Simulation summary

compound & space group & system & theory & remark & result \\
\hline
dehydrated a-SiO$_{2}$ (strained, exposed Si sites, 1.4 free OH nm⁻²) & - & Hf atom (in C6H16HfN2; bonded to 2 N, and to 3 O of the surface) of reacted Hf(NEtMe)4 (split into C6H16HfN2 (on O and Si) and 2 × C3H8N (on Si)), surface coverage 0.69 nm⁻² & r2SCAN on r2SCAN+rVV10 geometries & one small patch, and a learned potential made the glass; the surface is metastable, as it has a lower form; other products may be lower & Bader charge of Hf (ground state) 2.51 e; Bader charge of Hf (with the core hole, counting its charge) 2.60 e; adsorbate's gain of Bader electrons with the core hole (which overstates the charge transfer) 0.44 \\
OH-terminated m-HfO$_{2}$($\bar{1}$11) (terminal OH: 2.3 nm⁻², bridging OH: 2.3 nm⁻²) & - & surface Hf atom (bonded to 6 O, and to F of the adsorbate; 1.9 Å below the adsorbate-free surface's top heavy atom; one of 2 alike) beside intact adsorbed octafluorocyclobutane, surface coverage 0.76 nm⁻² & r2SCAN on r2SCAN+rVV10 geometries & - & Bader charge of Hf (ground state) 2.63 e; Bader charge of Hf (with the core hole, counting its charge) 2.77 e; range of the initial-state Hf 4f7/2 shifts over the like atoms (highest less lowest) 0.08 eV \\
β-Si3N4(0001) with 6.0 NH2 and 6.0 NH per nm² & - & Hf atom (in C6H19HfN4; bonded to 3 N, and to 2 N of the surface) of the adsorbed product of the step N-Hf(NEtMe)3* + N2H4 → N-Hf(NEtMe)2(NHNH2)* + HNEtMe (earlier: Hf(NEtMe)4 binds at N-H and loses NEtMe as HNEtMe), coverage 0.67 per nm² & r2SCAN on r2SCAN+rVV10 geometries & the product may have lower forms & Bader charge of Hf (ground state) 2.40 e; Bader charge of Hf (with the core hole, counting its charge) 2.40 e; adsorbate's gain of Bader electrons with the core hole (which overstates the charge transfer) 0.35 \\
clean InP(110) & - & Hf atom (bonded to 4 Cl, and to P of the surface) of intact adsorbed HfCl4, surface coverage 0.68 nm⁻² & r2SCAN on r2SCAN+rVV10 geometries & less sure, as electrons probably drifted into a level that the hole pulls down & Bader charge of Hf (with the core hole, counting its charge) 2.11 e; adsorbate's gain of Bader electrons with the core hole (which overstates the charge transfer) 0.61 \\
HfZrO4 & Pc & Ag on Hf's site, polar orthorhombic phase, Hf and Zr in alternate (001) planes, charge -3, atom: Hf with 7 O at 1.95 to 2.27 Å, 3.7 Å from the defect & DFT-r2SCAN & - & Bader charge of Hf (ground state) 2.61 e; change in the Bader charge of Hf (from the perfect crystal) -0.05 e \\
Ru & Fm$\bar{3}$m & Hf substituting for Ru at an intrinsic stacking fault (ISF) on (111) & r2SCAN (VASP) & - & Bader charge of Hf (on the site nearest the fault plane) 1.6 e; shortest Hf-Ru distance (on the site nearest the fault plane) 2.705 Å; displacement of Hf off its site (on the site nearest the fault plane) 0.05 Å; Bader charge of Hf (far from the fault) 1.6 e; shortest Hf-Ru distance (far from the fault) 2.748 Å; displacement of Hf off its site (far from the fault) 0.00 Å \\
metal-insulator-metal stack of monoclinic (010) HfO$_{2}$ with (001) TiN electrodes & - & Hf atom (bonded to 6 O at 2.07 to 2.28 Å; 5.4 Å into the monoclinic HfO2(010) from the electrode's outer plane) in a stack & DFT-r2SCAN & one small model of the interface; the stack has a lower, rebuilt form & Bader charge of Hf (ground state) 2.37 e \\
Cu & Fm$\bar{3}$m & substitutional Hf on the Cu site at the (111) extrinsic stacking fault & DFT-r2SCAN & - & Bader charge of Hf (on the site nearest the fault plane) 1.55 e; distance from Hf to its nearest atom (on the site nearest the fault plane) 2.608 Å; Bader charge of Hf (far from the fault) 1.55 e; distance from Hf to its nearest atom (far from the fault) 2.607 Å; relaxation volume (far from the fault) 10.8 Å³ \\
W(110)/m-HfO$_{2}$(010)/W(110) stack with 5.6 extra O atoms per nm² & - & Hf atom (bonded to 6 O at 1.99 to 2.11 Å; 2.9 Å into the monoclinic HfO2(010) from the electrode's outer plane) in a stack & DFT-r2SCAN & one small model of the interface & Bader charge of Hf (ground state) 2.69 e; gain of electrons on the atom with a core hole (in the bands within about 1 eV of the Fermi level) 0.43 \\
O-terminated TiN(111) (1 ML of O on the sites of the next N layer, with H on one third of the O atoms) & - & Hf atom (bonded to 4 Br, and to O of the surface) of intact adsorbed HfBr4, surface coverage 1.08 nm⁻² & r2SCAN on r2SCAN+rVV10 geometries & an idealized termination & Bader charge of Hf (ground state) 2.30 e; Bader charge of Hf (with the core hole, counting its charge) 2.07 e; adsorbate's gain of Bader electrons with the core hole (which overstates the charge transfer) 0.85 \\
Si(100)-(2×1) slab with one OH at the same end of every dimer in a row and one H at the opposite end & - & Hf atom (bonded to 4 Cl, and to 2 O of the surface) of intact adsorbed HfCl4, surface coverage 0.85 nm⁻² & r2SCAN on r2SCAN+rVV10 geometries & - & Bader charge of Hf (ground state) 2.43 e \\